DFT results

An O atom (bonded to 2 In and 2 Zn at 1.90 to 2.28 Å) (the higher in coupling of 2 such) in a-InGaZnO$_{4}$ model prepared by cooling at 270 K/ps (defect-free, quenched sample 6) was studied in HSE06 on r²SCAN geometries (remark: such values missed their lab check; a learned potential made the glass), where its ¹⁷O NMR quadrupolar coupling parameter C_Q equals 1.33 MHz.